Simulation summary

| compound | case | theory | remark | result |
|---|---|---|---|---|
| clean (0001) surface of ruthenium | reaction Hf(OtBu)4 → C16H35HfO4* + H* (by C-H scission; Hf(OtBu)4 = tetrakis(tert-butoxo)hafnium) at a full inhibitor layer of butanethiol (bound by BuSH → C4H9S* + ½ H2; 5.7 per nm²), in-plane cell area 1.57 nm², pressure of the gas 10 Pa | transition-state theory on optB88-vdW//r²SCAN+rVV10 | not checked against measurements; from a constrained structure, not a true saddle; the final products' energy is unknown; the inhibitors move aside, over an unknown barrier; with estimated vibrations | log10 of the net rate per site in s⁻¹, ignoring competing reactions (150 °C) -51.0; log10 of the net rate per site in s⁻¹, ignoring competing reactions (250 °C) -42.4; log10 of the net rate per site in s⁻¹, ignoring competing reactions (350 °C) -36.5 |
| amorphous Ta₂O₅ with 4.7×10¹⁴ OH/cm² | reaction O-H* + Ru(EtCp)2 → O-Ru(EtCp)* + EtCpH (Ru(EtCp)2 = bis(ethylcyclopentadienyl)ruthenium) at a full inhibitor layer of (dimethylamino)trimethylsilane (bound by SiMe3(NMe2) + H* → SiC3H9* + C2H7N; 3.9 per nm²), in-plane cell area 1.27 nm², pressure of the gas 10 Pa | transition-state theory on rev-vdW-DF2//r²SCAN+rVV10 | not checked against measurements; crowded by its periodic images; from a constrained structure, not a true saddle; one patch of a glass that a learned potential made; the final products' energy is unknown; the slab has a lower form; with estimated vibrations | log10 of the net rate per site in s⁻¹, ignoring competing reactions (150 °C) -76.1; log10 of the net rate per site in s⁻¹, ignoring competing reactions (250 °C) -62.0; log10 of the net rate per site in s⁻¹, ignoring competing reactions (350 °C) -52.4 |
| amorphous Si3N4 with 4.3 NH2 and 4.3 NH per nm² | reaction Ru(dmbd)(CO)3 → Ru(dmbd)(CO)2* + CO (Ru(dmbd)(CO)3 = tricarbonyl(2,3-dimethylbutadiene)ruthenium), 1.16 nm² cell, gas at 10 Pa | transition-state theory on r²SCAN+rVV10 | this method missed its lab check on sticking probabilities; its edge-sharing tetrahedra may be unusually reactive; one patch of a glass that a learned potential made; the slab has a lower form | log10 of the net rate per site in s⁻¹, ignoring competing reactions (150 °C) -12.8; log10 of the net rate per site in s⁻¹, ignoring competing reactions (250 °C) -10.5; log10 of the net rate per site in s⁻¹, ignoring competing reactions (350 °C) -8.8; log10 of the net rate per site in s⁻¹, ignoring competing reactions (450 °C) -7.6 |
| amorphous SiO₂ with 4.1×10¹⁴ OH/cm² | reaction iPrOH → OiPr* + H* (by O-H scission, opening one of the surface's Si-O bonds; iPrOH = isopropanol), in-plane cell area 1.45 nm², pressure of the gas 10 Pa | transition-state theory on HSE06-D3(BJ)//r²SCAN+rVV10 | r2SCAN+rVV10 missed its lab check on sticking probabilities; a higher saddle may lie on the way; a lower path may exist; one patch of a glass that a learned potential made; the product can fall back, so it assumes a further step that takes 1 s; the slab has a lower form; with estimated vibrations | log10 of the net rate per site in s⁻¹, ignoring competing reactions (150 °C) -4.6; log10 of the net rate per site in s⁻¹, ignoring competing reactions (250 °C) -5.3; log10 of the net rate per site in s⁻¹, ignoring competing reactions (350 °C) -6.6; log10 of the net rate per site in s⁻¹, ignoring competing reactions (450 °C) -7.5 |
| clean (110) surface of tungsten | reaction [C2H3O2]* + Mo(NtBu)2(NMe2)2 → NMe2* + [C2H3O2]Mo(NtBu)2(NMe2)* (Mo(NtBu)2(NMe2)2 = bis(tert-butylimido)bis(dimethylamido)molybdenum) at a full inhibitor layer of acetic acid (bound by AcOH → C2H3O2* + ½ H2; 7.4 per nm²), less one molecule per cell,, in-plane cell area 1.48 nm², pressure of the gas 10 Pa | transition-state theory on optB88-vdW//r²SCAN+rVV10 | not checked against measurements; from a constrained structure, not a true saddle; the final products' energy is unknown; with estimated vibrations | log10 of the net rate per site in s⁻¹, ignoring competing reactions (150 °C) -56.2; log10 of the net rate per site in s⁻¹, ignoring competing reactions (250 °C) -46.8; log10 of the net rate per site in s⁻¹, ignoring competing reactions (350 °C) -40.3 |
| amorphous Al2O3 with 7.2 OH per nm² | reaction [CHO2]* + MoO2Cl2 → Cl* + [CHO2]MoO2Cl* at a full inhibitor layer of HCOOH (bound by HCOOH + OH* → CHO2* + H2O; 4.5 per nm²), 1.11 nm² cell, gas at 10 Pa | transition-state theory on HSE06-D3(BJ)//r²SCAN+rVV10 | not checked against measurements; an unconfirmed saddle; one patch of a glass that a learned potential made; other bonds change too; the product can fall back, so it assumes a further step that takes 1 s; the slab has a lower form; with estimated vibrations | log10 of the net rate per site in s⁻¹, ignoring competing reactions (250 °C) -8.0; log10 of the net rate per site in s⁻¹, ignoring competing reactions (400 °C) -9.4; log10 of the net rate per site in s⁻¹, ignoring competing reactions (550 °C) -10.2 |
| hydroxylated (1̄11) surface of monoclinic ZrO₂, with 4.5 bridging OH groups per nm² | reaction O-[C3H9Si]* + HfCl4 → O-HfCl3* + [C3H9Si]Cl at a full inhibitor layer of (dimethylamino)trimethylsilane (bound by SiMe3(NMe2) + H* → SiC3H9* + C2H7N; 3.0 per nm²), in-plane cell area 1.33 nm², pressure of the gas 10 Pa | transition-state theory on optB88-vdW//r²SCAN+rVV10 | not checked against measurements; from a constrained structure, not a true saddle; the top may be a constrained point on the way into the layer; with estimated vibrations | log10 of the net rate per site in s⁻¹, ignoring competing reactions (150 °C) -7.3; log10 of the net rate per site in s⁻¹, ignoring competing reactions (250 °C) -5.9; log10 of the net rate per site in s⁻¹, ignoring competing reactions (350 °C) -4.9 |
| bare Cu(111) | reaction Ru(EtCp)2 → C14H17Ru* + H* (by C-H scission; Ru(EtCp)2 = bis(ethylcyclopentadienyl)ruthenium) at a full inhibitor layer of acetic acid (bound by AcOH → C2H3O2* + ½ H2; 6.7 per nm²), less one molecule per cell,, 1.48 nm² cell, gas at 10 Pa | transition-state theory on rev-vdW-DF2//r²SCAN+rVV10 | not checked against measurements; an unconfirmed saddle; assumes that the H is carried off; the inhibitors move aside, over an unknown barrier; with estimated vibrations | log10 of the net rate per site in s⁻¹, ignoring competing reactions (150 °C) -14.5; log10 of the net rate per site in s⁻¹, ignoring competing reactions (250 °C) -11.8; log10 of the net rate per site in s⁻¹, ignoring competing reactions (350 °C) -10.0 |
| amorphous HfO₂ with 6.7×10¹⁴ OH/cm² | reaction O-H* + HfCp(NMe2)3 → O-Hf(C5H5)(NMe2)2* + HNMe2 (HfCp(NMe2)3 = (cyclopentadienyl)tris(dimethylamido)hafnium) at a full inhibitor layer of pyrrole (bound by pyrrole + OH* → C4H4N* + H2O; 3.3 per nm²), in-plane cell area 1.19 nm², pressure of the gas 10 Pa | transition-state theory on optB88-vdW//r²SCAN+rVV10 | not checked against measurements; a surface atom is drawn up, over an unknown barrier; one patch of a glass that a learned potential made; other bonds change too; with estimated vibrations | log10 of the net rate per site in s⁻¹, ignoring competing reactions (150 °C) -11.6; log10 of the net rate per site in s⁻¹, ignoring competing reactions (250 °C) -10.7; log10 of the net rate per site in s⁻¹, ignoring competing reactions (350 °C) -10.2 |
| OH-covered Cu₂O(100) (5.6 bridging OH per nm²), a model for native Cu oxide | reaction HfCl4 → HfCl3* + Cl* at a full inhibitor layer of (dimethylamino)trimethylsilane (bound by SiMe3(NMe2) + H* → SiC3H9* + C2H7N; 2.8 per nm²), in-plane cell area 1.43 nm², pressure of the gas 10 Pa | transition-state theory on rev-vdW-DF2//r²SCAN+rVV10 | not checked against measurements; a product has no bond to the surface, and might desorb; a surface atom is drawn up, over an unknown barrier; with estimated vibrations | log10 of the net rate per site in s⁻¹, ignoring competing reactions (150 °C) -14.5; log10 of the net rate per site in s⁻¹, ignoring competing reactions (250 °C) -12.0; log10 of the net rate per site in s⁻¹, ignoring competing reactions (350 °C) -10.4 |
| clean (110) surface of molybdenum | reaction [C4H10O3P]* + Mo(PhEt)2 → [C4H10O3P]Mo(PhEt)* + PhEt (Mo(PhEt)2 = bis(ethylbenzene)molybdenum) at a full inhibitor layer of butylphosphonic acid (bound by BuPO3H2 → PC4H10O3* + ½ H2; 5.9 per nm²), less one molecule per cell,, in-plane cell area 1.54 nm², pressure of the gas 10 Pa | transition-state theory on r²SCAN+rVV10 | not checked against measurements; from a constrained structure, not a true saddle; its electronic state is in doubt; the final products' energy is unknown; the reference layer relaxed to a lower form; with estimated vibrations | log10 of the net rate per site in s⁻¹, ignoring competing reactions (150 °C) -57.8; log10 of the net rate per site in s⁻¹, ignoring competing reactions (250 °C) -47.2; log10 of the net rate per site in s⁻¹, ignoring competing reactions (350 °C) -39.9 |
| bare TiN(100) surface | reaction SiMe3(NEt2) → C7H18NSi* + H* (by C-H scission, on the surface's metal atoms; SiMe3(NEt2) = (diethylamino)trimethylsilane), in-plane cell area 1.16 nm², pressure of the gas 10 Pa | transition-state theory on r²SCAN+rVV10 | this method missed its lab check on sticking probabilities; assumes that the H is carried off; with estimated vibrations | log10 of the net rate per site in s⁻¹, ignoring competing reactions (150 °C) -9.8; log10 of the net rate per site in s⁻¹, ignoring competing reactions (250 °C) -8.2; log10 of the net rate per site in s⁻¹, ignoring competing reactions (350 °C) -7.1; log10 of the net rate per site in s⁻¹, ignoring competing reactions (450 °C) -6.3 |